When CaZrPb2O6 (F-43m) is calculated with DFT (LDA) (remark: doubtful: it includes the strain energy of another functional's geometry), the energy of formation is -2.25 eV/atom.